Q: What does r2SCAN give for Zr2Ru5SiB2 (space group P4/mbm)?
A: The calculated band gap is 0.00 eV.

Task: estimate the r2SCAN result for Ag3TaSe4 (space group P-43m).
Answer: volume 30.2 Å³ per atom

Task: estimate the r2SCAN result for CoNi6Al (space group Fm-3m).
Answer: volume 10.8 Å³ per atom

Task: estimate the r²SCANh result for ZnSc11W12O48 (space group P1) (remark: the magnetic order is undecided).
Answer: largest atomic moment 0.41 μB, magnetisation 0.01 T and lead of parallel spins over the best other order -17 meV per magnetic atom